Calculated properties

Crystal; Case; Theory; Remark; Reactive adsorption energy from the gas (negative if exothermic) [eV]
hexafluoroacetylacetone (enol) adsorbed on hydroxylated bixbyite In2O3(111), with 3.4 bridging OH per nm²; coverage 0.56 per nm², reacted: split into C5HO2F6 (on In) and H (on O), 1 O-H bond opened; RPBE-D3//r²SCAN+rVV10; "not checked against measurements; other products may be lower"; -1.23
CO₂ on Si(100)-(2×1) bearing a NH₂–H pair on every dimer in the same-side (non-alternating) arrangement along the row; coverage 0.85 per nm², reacted: 1 of its O on 1 Si, its C on 1 Si, inserted into a surface bond, and in the surface 1 Si-Si bond opened; rev-vdW-DF2//r²SCAN+rVV10; "not checked against measurements; other products may be lower"; -0.65
WCl₅ adsorbed on the clean β-Ga₂O₃(010) surface; coverage 0.73 per nm², reacted: split into WCl4 (on Ga and O) and Cl (on Ga), 1 W-Cl bond opened; rev-vdW-DF2//r²SCAN+rVV10; "not checked against measurements; the surface is metastable, as it has a lower form; other products may be lower"; -4.42
SiH₂I₂ on bare hex-La₂O₃(0001); coverage 0.83 per nm², reacted: split into SiH2I (on La and O) and I (on La), 1 I-Si bond opened; r²SCAN+rVV10; "not checked against measurements; other products may be lower"; -2.78
MoCl₅/fluorinated w-ZnO(101̄0) (11.9 F nm⁻²); coverage 0.75 per nm², reacted: split into MoCl4 (on O and Zn) and Cl (on Zn), 1 Mo-Cl bond opened; RPBE-D3//r²SCAN+rVV10; "not checked against measurements; the surface is metastable, as it has a lower form; other products may be lower"; -2.13
SiMe3(NHSiMe3) adsorbed on bare monoclinic HfO2(001); coverage 0.95 per nm², reacted: split into SiC3H10N (on Hf) and SiC3H9 (on O), 1 Si-N bond opened; rev-vdW-DF2//r²SCAN+rVV10; "not checked against measurements; the surface is metastable, as it has a lower form; other products may be lower"; -2.47
clean GaN(101̄0) with adsorbed W(CO)₆; coverage 1.01 per nm², reacted: split into WC6O5 (on Ga and N) and O (on Ga), 1 C-O bond opened; RPBE-D3//r²SCAN+rVV10; "not checked against measurements; other products may be lower"; -3.19
CF₂/Nb(110), clean surface; coverage 0.81 per nm², reacted: split into CF (on Nb) and F (on Nb), 1 C-F bond opened; r²SCAN+rVV10; "this method missed its lab check; other products may be lower"; -5.85